{"compound": "LuAsO3", "space_group": "Pnma", "method": "HSE06 hybrid DFT", "calculated energy gap [eV]": 3.96}